DFT results

reconstructed clean C54-TiSi2(001) after adsorption of 5.1 F per nm², reaction HF(g) → F(surface) + 1/2 H2(g), 1.57 nm² cell
functional: RPBE//r²SCAN+rVV10
remark: not checked against measurements; a rebuilt layer, which a real surface needn't reach
mean reaction energy (from zero up to this coverage): -1.48 eV

interstitial nitrogen just below the silicon-terminated (10-12) surface of TaSi2, the most weakly bound atom of an adsorbed layer of 4.9 N atoms/nm² (5 per cell), with the others left on the surface, most stable site up to 2.15 Å deep
functional: rev-vdW-DF2
remark: this method missed its lab check on pure metals
energy relative to N on the surface: 0.48 eV

reaction Ir(EtCp)(chd)* → Ir(cyclo[C(CHCH3)CHCHCHCH])(chd)* + H* on Ir(111) precovered with 5.6 NH per nm², 1.61 nm² cell, chd: 1,3-cyclohexadiene
functional: rev-vdW-DF2
remark: the barrier may be too high, as the path starts above the reactants' lowest state; counts from the reactant's rearranged layer; the top may be too high, as its layer is in a higher form than the reactant's; the search may have missed a lower arrangement of the layer
C-H distance in the transition state (breaking bond): 1.57 Å
magnitude of the transition state's imaginary frequency (rigid slab): 873 cm-1
net Bader charge on the adsorbate in the transition state: -0.02 e
zero-point correction to the forward barrier: -0.15 eV

reaction MoCp2Cl2* → MoCp2Cl* + Cl* on Mo(110) precovered with 5.7 CH3 per nm², 1.75 nm² cell
functional: harmonic transition-state theory on rev-vdW-DF2
remark: this method missed its lab check on clean surfaces' barriers; an adsorbed state may be short-lived; may be too fast, as any rise to the separated fragments isn't counted
log10 of the forward rate constant in s⁻¹ (200 °C): 7.1
log10 of the forward rate constant in s⁻¹ (300 °C): 8.1
log10 of the forward rate constant in s⁻¹ (400 °C): 8.8

beta-Ga2O3 (space group C2/m), Fe on Ga's site, octahedral Ga site, charge +1, 2 unpaired electrons
functional: GGA-PBEsol
distance from Fe to O (the nearest O): 1.85 Å
distance from Fe to O (the 2nd to 3rd nearest O): 1.87 Å
distance from Fe to O (the 4th nearest O): 1.90 Å
distance from Fe to O (the 5th to 6th nearest O): 1.98 Å

amorphous 1:1:2 indium-gallium-zinc oxide, Zn atom (bonded to 4 O; 3.67 Å from the defect) at interstitial H (charge +1; as a hydroxyl; nearest metals Zn at 2.3 Å, Zn at 2.4 Å, Ga at 2.8 Å, Zn at 3.1 Å and Ga at 3.2 Å)
functional: r²SCAN
remark: not checked against measurements; a learned potential made the glass; without the cell's charged background, about 0.2 eV higher per unit of positive charge; with the core hole its sign may differ
initial-state Zn 1s binding-energy shift (relative to its element's mean in the defect-free film): 0.42 eV
initial-state Zn 1s binding-energy shift (relative to the same atom without the defect): 0.31 eV

HfZrO4 (space group Cmmm), Sr on Zr's site, with the pure elements as reservoirs
functional: HSE
remark: a hybrid suits this metal reservoir poorly; not checked against measurements
formation energy with Fermi level in mid gap: 4.47 eV
most stable charge with Fermi level in mid gap: -2 e
formation energy with Fermi level at valence band top (charge +1): 7.75 eV
formation energy with Fermi level at valence band top (charge -2): 9.83 eV

monoclinic HfO2, substitutional Si on the Hf site next to substitutional W on the Hf site, net spin 2 μB at charge 0 and 1 μB at charge -1, in a metastable form at charge -1
functional: DD-r²SCAN
remark: such values missed their lab check
vertical emission energy if radiative (electron capture at charge 0): 0.09 eV
vertical photoionization energy (electron release from charge -1): 2.06 eV

first-order saddle point in the aqueous H3O⁺ acid hydrolysis of the Zr-O bond of the Zr(OH)3-OZr(OH)3 cluster modelling ZrO2, 4 further explicit waters, etchant at 1 mol/L, hydrolysis; at this point: Zr-O breaks
functional: ωB97M-V/SMD//B3LYP-D4
Zr-O Wiberg bond order (bond to the leaving group): 0.06
intrinsic atomic orbital charge on the central Zr: 1.80 e
intrinsic atomic orbital charge on the leaving O: -0.80 e

O-deficient site (V_O) with 2 H added, close to the monoclinic HfO2(001)/a-SiO2 interface, 2.5 Å into the monoclinic HfO2 from interface 1
functional: HISS
remark: one site in one model; shallow levels aren't counted; the passivant doesn't stay bonded at the defect; its depth differs with its charge
stable charge with the Fermi level at the VBM of monoclinic HfO2: 4 e
stable charge with the Fermi level at the CBM of monoclinic HfO2: -2 e

Ga-Zn-O in the amorphous phase (Ga:Zn at. ratio 1:1), O atom (bonded to 2 Ga and 1 Zn at 1.82 to 2.06 Å), defect-free, quenched sample 4
functional: HSE06 on r²SCAN geometries
remark: such values missed their lab check; a learned potential made the glass
quadrupole coupling C_Q of ¹⁷O: 6.18 MHz

initially clean, unterminated 4H-SiC(11-20) after adsorbing 1.9 nm⁻² of Br, 1.07 nm² cell
functional: RPBE//r²SCAN+rVV10
remark: r2SCAN+rVV10 missed its lab check on level shifts
shift of the vacuum level from the unmodified surface (against the potential deep in the slab): 0.04 eV

low quartz (SiO2), substitutional Zr on the Si site next to the F interstitial, in its lowest form at each charge
functional: HSE
remark: the supercell may bias an open shell's anisotropy; not checked against measurements
lowest principal value of the elastic dipole (positive if it expands the crystal) (charge 0): -0.6 eV
middle principal value of the elastic dipole (positive if it expands the crystal) (charge 0): 6.9 eV
highest principal value of the elastic dipole (positive if it expands the crystal) (charge 0): 10.5 eV

a shorted capacitor of polar (Pca21) ZrO2 (001) between Pt(111) electrodes, 8 cation planes thick, fcc Pt strained to fit the film, abrupt single-domain model, polarization counted from cubic fluorite
functional: self-consistent HSE06 on r²SCAN+rVV10 geometries
remark: not checked against measurements; the electrode is strained by up to 5.3%; an electrode reconstructed; a hybrid is unreliable in the metal
out-of-plane electric field in the film (negative if it opposes the polarization): 2.2 MV/cm

amorphous 3:1:1 indium-gallium-zinc oxide, H atom (neighbours Zn at 1.62 Å (which has 3 O), In at 2.00 Å (5 O); nearest O at 2.52 and 2.53 Å) at an O vacancy with one H 3.9 Å away (charge -1; as H on metal; the missing O was bonded to 2 In and 1 Zn; the metals nearest to the vacant site are Ga at 1.1 Å, Zn at 1.8 Å, Zn at 2.0 Å, In at 3.3 Å and Zn at 3.4 Å)
functional: r²SCAN
remark: such values missed their lab check, which had only other elements; a learned potential made the glass; it may ionize in a larger cell; metals trap two of the electrons, and in HSE06 such forms are almost never as stable as charge +1
quadrupole coupling C_Q of ²H: 0.055 MHz
field-gradient asymmetry η: 0.40

fluorinated rutile SnO2(110) slab with 9.3 surface F per nm², reaction Sn(HCOO)4* → Sn vacancy + Sn(HCOO)4(g) at a top Sn atom (originally bonded to 5 O and 1 F), 1.29 nm² cell
functional: r²SCAN+rVV10
remark: not checked against measurements; a state may be metastable; sensitive to the slab's thickness
desorption energy of the etch product: 2.82 eV

CH3CHI* → CH2CHI* + H* on Pt(111)
functional: rev-vdW-DF2
C-H distance in the transition state (breaking bond): 1.54 Å
magnitude of the transition state's imaginary frequency (rigid slab): 815 cm-1
net Bader charge on the adsorbate in the transition state: 0.30 e
zero-point correction to the forward barrier: -0.14 eV

amorphous 2:1:2 indium-gallium-zinc oxide, Ga atom (neighbours O at 1.86, 1.94, 1.95 and 2.01 Å; H at 1.71 Å; nearest metal Zn at 2.87 Å; 1.71 Å from the defect) at an O vacancy holding one H (charge -1; as H on metal; the missing O was bonded to 2 In and 1 Ga; nearest metals Ga at 1.6 Å, In at 1.6 Å, In at 2.8 Å, Ga at 3.2 Å and Zn at 3.5 Å)
functional: r²SCAN ΔSCF
remark: not checked against measurements; a learned potential made the glass; it may ionize in a larger cell; metals trap two of the electrons, and in HSE06 such forms are almost never as stable as charge +1; without the cell's charged background, about 0.2 eV higher per unit of positive charge
core-level Ga 2p binding-energy shift (relative to its element's mean in the defect-free film): -0.28 eV

SiBrCl2* on Si-terminated HfSi(210) (cell axes b < c < a)
functional: optB88-vdW//rev-vdW-DF2
remark: the same calculation in rev-vdW-DF2 missed its lab check; some starts fell apart, so it may be short-lived
formation energy (against HCl(g), SiH4(g), HBr(g) and H2(g)): -4.49 eV

gas-phase ion-pair formation e⁻ + SnCl3(hfac) → SnCl3⁺ + hfac⁻ + e⁻, hfac: hexafluoroacetylacetonato
functional: r²SCAN-D4//ωB97X-D3(BJ)
remark: not checked against measurements
thermochemical threshold energy at 0 K: 7.70 eV

α-Ge, substitutional Sb atom next to a substitutional Sn atom, at the measured lattice, charge +1, atom: Ge with 3 Ge at 2.44 to 2.45 Å and 1 Sb at 2.61 Å, 2.6 Å from the defect
functional: r²SCAN
Bader charge of Ge (ground state): 0.00 e
change in the Bader charge of Ge (from the perfect crystal): 0.00 e

Fe/RuAl(110) (single adatom, bare surface)
functional: transition-state theory on rev-vdW-DF2
remark: the same calculation in r2SCAN+rVV10 missed its lab check on barriers
rate per path of hopping in the easiest direction (25 °C): 0.019 s⁻¹
rate per path of hopping in the easiest direction (100 °C): 14 s⁻¹
rate per path of hopping in the easiest direction (250 °C): 26000 s⁻¹
rate per path of hopping in the easiest direction (400 °C): 1.7e+06 s⁻¹

Ta_Ge-doped rutile-type GeO2 (P42/mnm) at 2.08% Ge-site occupancy (7.5×10^20 cm^-3), periodic array of neutral dopants, at the undoped r2SCAN lattice, no spin-orbit coupling
functional: TASK on r²SCAN geometries
remark: not checked against measurements
shift on doping of the lowest level into which the conduction band edge splits (majority spin): -0.007 eV
spectral weight of the lowest level into which the conduction band edge splits (majority spin): 14 %
shift on doping of the second-lowest level into which the conduction band edge splits (majority spin): 0.103 eV
spectral weight of the second-lowest level into which the conduction band edge splits (majority spin): 84 %

rhodium interstitial in amorphous SiBCN with 8% hydrogen, charge -1, Fermi level at mid-gap, mean over cells' lowest sites
functional: DD-PBE0 on r²SCAN geometries
remark: not checked against measurements; the glass is a bond-switching model; the guest binds to a flaw of the glass in some cells; the glass settled further in some cells
solution energy (against a free Rh atom): -4.30 eV

sapphire (Al2O3), substitutional Zr on the Al site next to substitutional Zr on the Al site, charge +1, spin 1/2, about D3 symmetry, nucleus: Al with 6 O at 1.83 to 2.01 Å, 3.51 Å from the atom with the most spin, mean of 6 alike
functional: DD-PBE0 on HSE06 geometries
remark: the isotropic part lacks core polarization
isotropic ²⁷Al hyperfine coupling a: 2.09 MHz
axial ²⁷Al hyperfine coupling b (A∥ = a + 2b): 0.37 MHz

clean Cu(111), Al atom (bonded to 9 Cu of the surface) of the adsorbed product of the step AlMe* → Al* + Me* (earlier: AlMe3 monomer dissociates at its bond to Me, then the fragment gives Me to the face), coverage 1.14 per nm²
functional: PBEsol ΔSCF on r²SCAN+rVV10 geometries
remark: its lab check passed, but had no case like this; its calibration, in a metal, may not carry over; the product may have lower forms
core-level Al 2p3/2 binding energy (from the Fermi level, calibrated to one measured line): 72.49 eV

aqueous cleavage of the Si-N bond of Si(OPO(OH)2)(OH)2-NHSiH3 (a cluster model of nitride in phosphoric acid) by water (helped by NH3), 3 further explicit waters, etchant at 1 mol/L, associative path
functional: LC-ωPBE-D3(BJ)/SMD//B3LYP-D4
remark: this method missed its lab check; the change with temperature is unreliable; ωB97M-V's Si-N barriers are far below those from measured etch rates
log10 of the Eyring rate per bond in s⁻¹ (80 °C, 1 mol/L of etchant): 5.2

single Si vacancy in the near-interface region of HfSiO4 on (001)-oriented Si, 3.1 Å into the Si from interface 1, the upper (001) face of Si against HfSiO4
functional: HISS
remark: one site in one model; one charge is only metastable; includes a wider rearrangement of the stack; the defect moves or rebonds away from this site; the same calculation in HSE06 missed its lab check
transition level above valence band of Si (0/-1): 1.70 eV

O at an interstitial site near the interface between the WS2 monolayer and its amorphous HfO2 overlayer, 3.7 Å into the amorphous HfO2 from interface 2, bonded to 2 Hf at charge 0, bonded to 4 Hf at charge -2
functional: HISS
remark: one site in one model; includes a wider rearrangement of the stack; the defect moves or rebonds away from this site; its depth differs with its charge; the same calculation in HSE06 missed its lab check
transition level above valence band of monolayer WS2 (0/-2): 0.87 eV

amorphous ZrF4, reaction Zr(py)2* + 4 F* → Zr vacancy + ZrF4(py)2(g) (py = pyridine) at a top Zr atom (originally bonded to 6 F), 1.39 nm² cell
functional: ωB97M-V//r²SCAN+rVV10
remark: not checked against measurements; one site of one small amorphous model
desorption energy of the etch product: 3.97 eV

amorphous 1:4:1 indium-gallium-zinc oxide, In atom (bonded to 6 O; 2.82 Å from the defect) at interstitial H (charge +1; as a hydroxyl; nearest metals Ga at 2.3 Å, In at 2.8 Å, Ga at 3.0 Å, Zn at 3.1 Å and Ga at 3.2 Å)
functional: HSE06 on r²SCAN geometries
remark: such values missed their lab check, which had only other elements; a learned potential made the glass; includes a lasting rearrangement of the glass
quadrupole coupling C_Q of ¹¹⁵In: 294 MHz

bixbyite In2O3 (space group Ia-3), Ge on In's site next to Zn on In's site, charge +1, spin 1/2, on the In site with 6 O at a mean 2.18 Å and the In site with 6 O at a mean 2.19 Å, about C1 symmetry, nucleus: Ge with 6 O at 1.89 to 1.98 Å, part of the defect, 5.23 Å from the atom with the most spin
functional: DD-PBE0 on HSE06 geometries
remark: a lower, rearranged state exists; the sign means little, as η is near 1
quadrupole coupling eQVzz/h of ⁷³Ge: -12.9 MHz